First-principles data

With MACE-MPA-0 (machine-learned potential), we obtain for Pt3Au2Cu (P-3m1) a bulk modulus of 201 GPa.
Calculations on ZrNiAs (P63/mmc) with PET-OMat-S (machine-learned potential) yield a bulk modulus of 152 GPa.
Calculations on tetragonal Sr2AlO4 (I4/mmm) with DFT-PBEsol yield a bulk modulus of 122 GPa.
With PET-OMAD-S (machine-learned potential), we obtain for LiMgPdSn-type TiFeCoAl a bulk modulus of 191 GPa.
Calculations on cubic YScAuAg (F-43m) with DFT-PBEsol yield a bulk modulus of 94 GPa.
Calculations on hexagonal Sc3NiGa2Al3 (P-62m) with PET-OMat-S (machine-learned potential) yield a bulk modulus of 93 GPa.
With DFT-PBEsol, we obtain for tetragonal Y6Zn2Al3In (I4mm) a bulk modulus of 68 GPa.
With DFT-PBEsol, we obtain for tetragonal AgHg2InTe4 (I-42m) a bulk modulus of 43 GPa.
With DFT-PBEsol, we obtain for orthorhombic InGa3As2Bi2 (Amm2) a bulk modulus of 49 GPa.
With PET-OMAD-S (machine-learned potential), we obtain for tetragonal Cd2GeSiAs4 (I-4) a bulk modulus of 61 GPa.
With DFT-PBEsol, we obtain for tetragonal TiTa2W5 (I4/mmm) a bulk modulus of 265 GPa.
Calculations on rhombohedral perovskite BiAlO3 with DFT-PBEsol yield a bulk modulus of 141 GPa.
Calculations on rhombohedral Y2TeH4 (R-3m) with HSEsol yield a bulk modulus of 83 GPa.
Calculations on hexagonal NaCaP (P-62m) with PET-MAD-S 1.6+D3(BJ) (machine-learned potential) yield a bulk modulus of 49 GPa.
With PET-OMat-S (machine-learned potential), we obtain for CsRbK2ZnP2 (R3m) a bulk modulus of 15 GPa.
Calculations on tetragonal Hf2TaVC4 (I4/mmm) with DFT-PBEsol yield a bulk modulus of 280 GPa.
Calculations on tetragonal Cs2SnCl4Br2 (I4/mmm) with PET-MAD-S 1.6 (machine-learned potential) yield a bulk modulus of 12 GPa.
Calculations on YCuSSe (Cmm2) with DFT-PBEsol yield a bulk modulus of 73 GPa.
Calculations on tetragonal LaYH4 (P4/mmm) (1 + 1 superlattice) with hybrid DFT (HSE06) yield a bulk modulus of 75 GPa.
With PET-OMAD-S (machine-learned potential), we obtain for monoclinic Sc2Zn3Al (Cm) a bulk modulus of 80 GPa.
Calculations on tetragonal Y4RuAg3 (P4/mmm) with PET-OMat-S (machine-learned potential) yield a bulk modulus of 73 GPa.
Calculations on tetragonal NbNi4 (I4/m) with DFT-PBEsol yield a bulk modulus of 231 GPa.
Calculations on cubic HfCo3B (Pm-3m) with BEEF-vdW yield a bulk modulus of 213 GPa.
With DFT (LDA), we obtain for Mg3BN3 (P4/mmm) a bulk modulus of 130 GPa.